Calculated properties

[r2SCAN+SOC] La5Ag2Sb (I4/mcm), neutral N interstitial, 32-atom cell: DOS near EF (about ±0.4 eV) = 1.106 states/eV per atom